## Co₂FeNi(112̄0) (R3m), d_slab = 7.4 Å
BLYP results
workfunction: 3.56 eV

## Fe10Si, (100) film, about 10 Å thick, with Ru for the outermost Fe
optB88-vdW results
workfunction: 4.15 eV

## CuPt₅(100) (C2/m), d_slab = 17.4 Å
HSE06 results
workfunction: 5.84 eV

## CaGe₂MnPd(100) (I4̄m2), d_slab = 6.2 Å
r²SCAN results
workfunction: 3.83 eV

## WIr5Al4 (P4/mmm), (110) surface, 4.1 Å film
r²SCAN results
workfunction: 4.98 eV

## CoNiSi(001) (Pnma), d_slab = 3.5 Å
HSE06 results
remark: doubtful
workfunction: 4.09 eV

## Cs2KNiF6 (Fm-3m), (110) surface, 9.4 Å film
WC results
remark: doubtful
workfunction: 4.99 eV

## ordered In₀.₇₅Al₀.₂₅Sb(100) (C2/m), d_slab = 7.0 Å
HSE06 results
remark: doubtful
workfunction: 4.09 eV

## Pd3AuSb8 (R-3), (0001) surface, 7.5 Å film
PBEsol results
workfunction: 4.57 eV

## Ag₂InMg₈(010) (Imm2), d_slab = 21.3 Å
HSE06 results
remark: doubtful
workfunction: 3.76 eV

## Au₄InSn₂(010) (Pbam), d_slab = 15.6 Å
r²SCAN+SOC results
workfunction: 4.44 eV

## CoNi₂Pt₃(010) (Cmmm), d_slab = 17.0 Å
WC results
workfunction: 5.24 eV

## Zr2SeTe3 (P-3m1), sheet, 2 layers
rVV10 results
workfunction: 5.09 eV

## IrMnSnTi(110) (F4̄3m), d_slab = 6.5 Å
HSE06 results
remark: doubtful
workfunction: 4.45 eV

## C₃Hf₂V(001) (I4/mmm), d_slab = 13.3 Å
HSE06 results
workfunction: 3.44 eV

## BiPd₄Pt₄(110) (I4/mmm), d_slab = 12.0 Å
HSE06 results
workfunction: 5.39 eV

## CoIrNiRh(112̄0) (R3m), d_slab = 7.9 Å
LDA results
workfunction: 4.71 eV

## Ga₂IrPdSr(100) (P4/nmm), d_slab = 8.7 Å
r²SCAN results
workfunction: 3.71 eV

## ordered HfAs₀.₅P₀.₅(112̄0) (R3m), d_slab = 9.1 Å
r²SCAN results
workfunction: 4.05 eV

## Co₂PtRh, (100) surface slab, thickness ≈ 7 Å, Ni substituted for the outermost Co
r²SCAN results
workfunction: 4.93 eV

## RhSb2 (P21/c), (001) surface, 6.0 Å film
PBEsol results
workfunction: 4.29 eV

## CaGe₃V(112̄0) (P6₃/mmc), d_slab = 12.3 Å
r²SCAN results
remark: doubtful: the cells may be in different spin or electronic states, so their differences needn't come from the stated change
workfunction: 4.50 eV

## Co₅FeNi₂(100) (I4/mmm), d_slab = 5.2 Å
WC results
workfunction: 4.41 eV

## GaMg₂Ru(101̄0) (P6₃/mmc), d_slab = 11.2 Å
r²SCAN-L results
workfunction: 3.65 eV